First-principles data

crystal; symmetry; system; method; result; observed
GeSi3O8; No. 5; -; DFT (PBEsol); "shortest distance from O to its first shell of neighbours 1.619 Å; longest distance from O to its first shell of neighbours 1.743 Å"; -
magnesium cadmium zinc oxide MgCdZn2O4; No. 156; -; SevenNet-0+D3(BJ) (machine-learned potential); "shear modulus (Hill average) 29.26 GPa; Young's modulus (Hill average) 81.14 GPa; elastic constant C11 158.7 GPa; elastic constant C12 96.79 GPa; elastic constant C13 93.80 GPa; elastic constant C33 191.1 GPa"; -
zinc gallium aluminum oxide ZnGaAlO4; No. 74; +4.5% biaxial strain in the (100) plane, other dimensions held; PBE0@PBE; calculated smallest direct gap 4.917 eV; -
fluorite cadmium(II) fluoride; No. 225; -; DFT (PBE); "density 6.034 g/cm³; mean distance to the nearest neighbour 2.378 Å; lattice constant a 5.491 Å; mean distance from the Cd site to its 8 nearest neighbours 2.378 Å"; density 6.33 g/cm³ (298 K), a = 5.39 Å (cF12)
W-Nb compound W7Nb; No. 115; -0.8% uniaxial strain along [100]; DFT (PBEsol); volume 16.0 Å³ per atom; -
PZO; No. 99; -; DFT-LDA; calculated smallest direct gap 2.584 eV; -
stannite-type copper zinc tin sulfide; -; +0.75% biaxial strain in the (110) plane; DFT (PBEsol); "lattice constant a 5.378 Å; lattice constant c 10.85 Å; density 4.652 g/cm³; mean distance to the nearest neighbour 2.307 Å; shortest distance from Zn to its first shell of neighbours 2.339 Å; longest distance from Zn to its first shell of neighbours 2.346 Å"; unstrained Cu2ZnSnS4 (kesterite, I-42m): a = 5.427, c = 10.848 Å (powder, X-ray diffraction), density 4.54 g/cm³ (powder, measured density, not X-ray, direct density measurement)
half-Heusler ScNiBi; F-43m; -0.8% biaxial strain in the (001) plane; DFT (PBEsol); volume 19.3 Å³ per atom; -